Simulation summary

According to transition-state theory on ωB97M-V//r2SCAN+rVV10 with a CCSD(T) cluster correction, the reaction SiH2Cl2(g) + H* → SiH2Cl* + HCl(g) (exchange with a surface group; the two bonds swap partners) at a surface Ge atom on H-terminated Ge(111) (surface cell area 1.25 nm²) (remark: not checked against measurements) has a log10 of the rate of crossing the barrier in s⁻¹ (from the gas at 1 Torr, per free site, 300 °C) of -15.3, a log10 of the rate of crossing the barrier in s⁻¹ (from the gas at 1 Torr, per free site, 400 °C) of -12.6, a log10 of the rate of crossing the barrier in s⁻¹ (from the gas at 1 Torr, per free site, 500 °C) of -10.7, a log10 of the rate constant of crossing the barrier in s⁻¹ (from the adsorbed state, 300 °C) of -6.5, a log10 of the rate constant of crossing the barrier in s⁻¹ (from the adsorbed state, 400 °C) of -3.7 and a log10 of the rate constant of crossing the barrier in s⁻¹ (from the adsorbed state, 500 °C) of -1.6.
According to r2SCAN+rVV10, sphalerite-structure Al0.75Sc0.25N:In (16.7 at.% of cations) (fully relaxed, single Al28Sc12In8N48 SQS) has an effective coordination number of N of 3.8 and a mean bond length of N of 1.969 Å.
According to rev-vdW-DF2, the reaction SiI3OH* → SiI2OH* + I* on Si-terminated tetragonal MoSi2(112) has a Si-I distance in the transition state (breaking bond) of 2.85 Å, a magnitude of the transition state's imaginary frequency (rigid slab) of 34 cm-1, a net Bader charge on the adsorbate in the transition state of -0.34 e and a zero-point correction to the forward barrier of -0.03 eV.
According to HSE06 on r2SCAN geometries, an In atom (bonded to 6 O at 2.17 to 2.29 Å) in amorphous InGaZnO_x (In/Ga/Zn molar ratio 3/2/1) (quenched sample no. 1, free of defects) (remark: such values missed their lab check, which had only other elements; a learned potential made the glass; the sign means little, as η is near 1) has a quadrupole coupling C_Q of ¹¹⁵In of 86 MHz.
According to PBEsol on HSE06 geometries, a gallium antisite on the zinc site paired with nitrogen on the oxygen site in InGaZnO4 [P2/m] (Ga and Zn ordered in rows, charge +1, spin 1/2, on the O site with 2 Ga and 2 Zn at a mean 2.03 Å, about Cs symmetry, nucleus: Ga with 3 O at 1.86 to 1.91 Å and 1 N at 1.93 Å, part of the defect, 1.93 Å from the atom with the most spin) (remark: the isotropic part lacks core polarization) has an isotropic ⁶⁹Ga hyperfine coupling a of -110 MHz and an axial ⁶⁹Ga hyperfine coupling b (A∥ = a + 2b) of 1.55 MHz.
At the r2SCAN meta-GGA level, B at the Σ3 (111)[1-10] symmetric tilt grain boundary in bcc Mo (interstitial, 2.91 solute atoms per nm²) shows a shortest B-Mo distance of 2.16 Å, a Bader charge of the B solute of -0.94 e and an expansion normal to the boundary, relative to the clean one of 0.18 Å.
According to PBE0-D3(BJ)/SMD//B3LYP-D4, the Si-N cleavage reaction in silicon nitride wet etching by aqueous OH⁻ (model cluster Si(NH2)3-NH2) (explicit solvation by 3 further H2O, 1 mol dm⁻³ etchant, by an associative mechanism) (remark: this method missed its lab check; in ωB97M-V/SMD it lies below a neighboring minimum, so is no barrier from that side) has a Gibbs energy of the third transition state relative to the separated reactants (Si-N breaks and H transfer, 25 °C) of 30.3 kJ/mol.
At the HSE06 on r2SCAN geometries level, a Ga atom (bonded to 4 O at 1.81 to 1.91 Å) (the higher in coupling of 2 such) in a-InGaO (In:Ga = 2:1) (quenched sample no. 1, free of defects) (remark: such values missed their lab check; a learned potential made the glass) shows a quadrupole coupling C_Q of ⁷¹Ga of 20.6 MHz.
At the LDA on r2SCAN+rVV10 geometries level, a freestanding (-111)-oriented monoclinic ZrO2 (P21/c) thin film with a thickness of 5 cation layers (each face with 2 O exchanged for NH per 44 Å²) (remark: not checked against measurements) shows a surface energy (mean of both faces, relative to the crystal and free NH3 and H2O at 0 K) of 1.95 J/m2, an energy relative to the bulk monoclinic (P21/c) phase and free NH3 and H2O at 0 K of 540.6 meV per cation and an energy change from the bare film (per O replaced by NH, taking up NH3 and giving off H2O, negative if favorable) of 0.911 eV.
At the DLPNO-CCSD(T)/CBS//B3LYP-D4 plus ωB97M-V/SMD solvation level, the Si-N cleavage reaction in silicon nitride wet etching by aqueous HF2⁻ (model cluster Si(NHSiH3)2(NH2)-NH2) (explicit solvation by 3 further H2O, 1 mol dm⁻³ etchant, by an associative mechanism) (remark: this method missed its lab check; the change with temperature is unreliable; ωB97M-V's Si-N barriers are far below those from measured etch rates) shows a log10 of the Eyring rate per bond in s⁻¹ (80 °C, 1 mol/L of etchant) of 5.3.
At the r2SCAN meta-GGA level, interstitial H in cubic Y2O3 [Ia-3] (charge +1, C1 symmetry, local vibrational mode: the 3rd highest of 3, a bend or wag of H across its bond to O) shows a share of the mode's kinetic energy (on the defect's H) of 0.94, a share of the mode's kinetic energy (on an O 0.99 Å from the defect's H) of 0.03 and an angle of the motion from a ⟨110⟩ direction (for the defect's H) of 2 degrees.
At the optB88-vdW//r2SCAN+rVV10 level, the reaction Mo(CO)6 → Mo(CO)5* + CO at a full inhibitor layer of 2,2,6,6-tetramethyl-3,5-heptanedione (enol) (bound by Hthd + NH2* → C11H19O2* + NH3; 1.7 per nm²) on amorphous Si3N4 with 4.3 NH2 and 4.3 NH per nm² (1.16 nm² cell) (remark: not checked against measurements; from a constrained structure, not a true saddle; its edge-sharing tetrahedra may be unusually reactive; one patch of a glass that a learned potential made; the slab has a lower form) shows a transition-state energy (relative to the separated reactants) of 5.04 eV, an activation barrier (from the adsorbed state) of 5.63 eV and a shift of the transition-state energy by the inhibitor (inhibited less uninhibited surface, each at its best site) of 4.61 eV.